DFT results

Task: estimate the PET-OMat-S (machine-learned potential) result for tetragonal Al4GaAs5 (space group I-4).
Answer: Debye temperature derived from elastic moduli 368.8 K

Q: What does GGA-PBEsol give for tetragonal BaLuTe2Cl (space group P4/mmm)?
A: The Debye temperature derived from elastic moduli is 201.8 K.

Task: estimate the GGA-PBEsol result for monoclinic In2AlF6 (space group C2/m).
Answer: Debye temperature derived from elastic moduli 321.3 K

Q: What does LDA give for CdHgZnS3 (space group P3m1)?
A: The Debye temperature derived from elastic moduli is 195.8 K.

Task: estimate the GGA-PBEsol result for tetragonal LuZrN2 (space group P4/mmm).
Answer: Debye temperature derived from elastic moduli 589.8 K

Q: What does SOGGA give for ZnSiO3 (space group Amm2)?
A: The Debye temperature derived from elastic moduli is 489.1 K.

Q: What does r²SCAN give for rhombohedral BaPbPCl (space group R3m)?
A: The Debye temperature derived from elastic moduli is 160.8 K.

Task: estimate the MACE-MPA-0 (machine-learned potential) result for In2Ga2PAsSb2 (space group Amm2).
Answer: Debye temperature derived from elastic moduli 227.4 K